NiZr4Ge (space group I422) by GGA-PBEsol -> DOS near EF (about ±0.4 eV) 1.093 states/eV per atom
Zr8CO3 (space group C2/m), neutral vacant zirconium site (site 2 of 3), 36-atom cell by HSE -> DOS near EF (about ±0.4 eV) 0.416 states/eV per atom
VMgF6 (space group R-3), neutral vacant magnesium site, 32-atom cell by optB88-vdW -> DOS near EF (about ±0.4 eV) 0.290 states/eV per atom, near-EF spin polarization 96.00 %, total spin moment per cell 1.997 Bohr magnetons, largest atomic spin magnetic moment 0.838 Bohr magnetons
SrCa2LaIr (space group P4/mmm), neutral Ca vacancy (site 2 of 2), 30-atom cell by vdW-DF -> DOS near EF (about ±0.4 eV) 0.758 states/eV per atom
L12 Pt3Cr (space group Pm-3m), germanium incorporated on the platinum sublattice, 4.17% Ge by TASK -> DOS near EF (about ±0.4 eV) 0.974 states/eV per atom, near-EF spin polarization 53.25 %, total spin moment per cell 26.47 Bohr magnetons, largest atomic spin magnetic moment 3.581 Bohr magnetons
MAX-phase GaMo2C, sulfur incorporated on the carbon sublattice, 1 in 8 by GGA-PBEsol -> DOS near EF (about ±0.4 eV) 0.579 states/eV per atom
AuV4C3 (space group P63/mmc), gallium incorporated on the gold sublattice, 25% Ga by HISS -> DOS near EF (about ±0.4 eV) 0.354 states/eV per atom
ZnLa2Ca (space group P4/mmm), neutral vacant lanthanum site, 32-atom cell by r²SCAN -> DOS near EF (about ±0.4 eV) 1.095 states/eV per atom
ordered Ti2Sn0.5Si0.5N (space group P-6m2) by vdW-DF3-opt1 -> DOS near EF (about ±0.4 eV) 0.580 states/eV per atom
GaZr2Sb3 (space group P-4m2), niobium incorporated on the zirconium sublattice, 1 in 8 by GGA-PBEsol -> DOS near EF (about ±0.4 eV) 0.358 states/eV per atom
Zn2Au3Sr (space group P6/mmm), gallium incorporated on the zinc sublattice, 1 in 12 by r2SCAN+SOC -> DOS near EF (about ±0.4 eV) 0.379 states/eV per atom
Ni4Sc3P4 (space group C2/m), neutral vacant phosphorus site (6-fold site), 33-atom cell by mBEEF -> DOS near EF (about ±0.4 eV) 0.381 states/eV per atom
Hf9BiSi5 (space group C2/m), far pair by OFR2 -> DOS near EF (about ±0.4 eV) 0.608 states/eV per atom
Pd8Pt11IrSi10 (space group C2) by OFR2 -> DOS near EF (about ±0.4 eV) 0.379 states/eV per atom
NbTa2Si2 (space group P4/mbm) by GGA-PBEsol -> DOS near EF (about ±0.4 eV) 0.559 states/eV per atom
HfTiCN (space group Pmm2) by HSE12s -> DOS near EF (about ±0.4 eV) 0.221 states/eV per atom